Simulation summary

- Cr2RuRh in Pmmn: DFT (r2SCAN) plasma frequency 3.58 eV, root-mean-square Fermi velocity 3.09 ×10⁵ m/s, bulk resistivity × electron mean free path 13.3 ×10⁻¹⁶ Ω m², minimum plasma energy ħω_p 3.05 eV, ħω_p (max) 3.93 eV, resistivity–mean free path product along the best axis 10.8 ×10⁻¹⁶ Ω m²
- Co5Al4Si in P4/mmm: DFT (r2SCAN) plasma frequency 4.00 eV, root-mean-square Fermi velocity 4.65 ×10⁵ m/s, bulk resistivity × electron mean free path 15.9 ×10⁻¹⁶ Ω m², minimum plasma energy ħω_p 3.56 eV, ħω_p (max) 4.20 eV, resistivity–mean free path product along the best axis 14.2 ×10⁻¹⁶ Ω m²
- LaHfPt2Al in I-4m2: DFT (r2SCAN) plasma frequency 3.39 eV, root-mean-square Fermi velocity 3.63 ×10⁵ m/s, bulk resistivity × electron mean free path 16.8 ×10⁻¹⁶ Ω m², minimum plasma energy ħω_p 1.88 eV, ħω_p (max) 3.93 eV, resistivity–mean free path product along the best axis 12.6 ×10⁻¹⁶ Ω m²
- Nb2VAuN in P4/mmm: DFT (r2SCAN) plasma frequency 3.45 eV, root-mean-square Fermi velocity 2.79 ×10⁵ m/s, bulk resistivity × electron mean free path 12.8 ×10⁻¹⁶ Ω m², minimum plasma energy ħω_p 2.47 eV, ħω_p (max) 3.85 eV, resistivity–mean free path product along the best axis 10.3 ×10⁻¹⁶ Ω m²
- NiPt6Sn in P4/mmm: DFT (r2SCAN) plasma frequency 3.70 eV, root-mean-square Fermi velocity 3.07 ×10⁵ m/s, bulk resistivity × electron mean free path 12.1 ×10⁻¹⁶ Ω m², minimum plasma energy ħω_p 3.32 eV, ħω_p (max) 3.88 eV, resistivity–mean free path product along the best axis 11.1 ×10⁻¹⁶ Ω m²
- Sr2Cu4GeSi3 in P-4m2: DFT (r2SCAN) plasma frequency 5.59 eV, root-mean-square Fermi velocity 7.73 ×10⁵ m/s, bulk resistivity × electron mean free path 12.5 ×10⁻¹⁶ Ω m², minimum plasma energy ħω_p 4.53 eV, ħω_p (max) 6.05 eV, resistivity–mean free path product along the best axis 10.6 ×10⁻¹⁶ Ω m²
- Pd2Ag6Au in P42/mnm: DFT (r2SCAN) plasma frequency 6.94 eV, root-mean-square Fermi velocity 10.7 ×10⁵ m/s, bulk resistivity × electron mean free path 11.2 ×10⁻¹⁶ Ω m², minimum plasma energy ħω_p 6.79 eV, ħω_p (max) 7.01 eV, resistivity–mean free path product along the best axis 11.0 ×10⁻¹⁶ Ω m²
- RhGe in Pnma: DFT (r2SCAN) plasma frequency 4.15 eV, root-mean-square Fermi velocity 4.71 ×10⁵ m/s, bulk resistivity × electron mean free path 13.9 ×10⁻¹⁶ Ω m², minimum plasma energy ħω_p 2.56 eV, ħω_p (max) 5.74 eV, resistivity–mean free path product along the best axis 7.74 ×10⁻¹⁶ Ω m²
- LaMgRu in P-62m: DFT (r2SCAN) plasma frequency 2.79 eV, root-mean-square Fermi velocity 3.07 ×10⁵ m/s, bulk resistivity × electron mean free path 21.2 ×10⁻¹⁶ Ω m², minimum plasma energy ħω_p 2.32 eV, ħω_p (max) 3.54 eV, resistivity–mean free path product along the best axis 13.9 ×10⁻¹⁶ Ω m²
- Y6S5 in C2/m: DFT (r2SCAN) plasma frequency 2.77 eV, root-mean-square Fermi velocity 3.94 ×10⁵ m/s, bulk resistivity × electron mean free path 27.0 ×10⁻¹⁶ Ω m², minimum plasma energy ħω_p 2.61 eV, ħω_p (max) 2.98 eV, resistivity–mean free path product along the best axis 24.3 ×10⁻¹⁶ Ω m²
- MgNiSn2 in Cmmm: DFT (r2SCAN) plasma frequency 4.90 eV, root-mean-square Fermi velocity 7.89 ×10⁵ m/s, bulk resistivity × electron mean free path 16.9 ×10⁻¹⁶ Ω m², minimum plasma energy ħω_p 3.70 eV, ħω_p (max) 5.53 eV, resistivity–mean free path product along the best axis 12.7 ×10⁻¹⁶ Ω m²
- Mg3Ti2TaN6 in C2/m: DFT (r2SCAN) plasma frequency 3.39 eV, root-mean-square Fermi velocity 4.56 ×10⁵ m/s, bulk resistivity × electron mean free path 20.5 ×10⁻¹⁶ Ω m², minimum plasma energy ħω_p 2.58 eV, ħω_p (max) 3.96 eV, resistivity–mean free path product along the best axis 16.0 ×10⁻¹⁶ Ω m²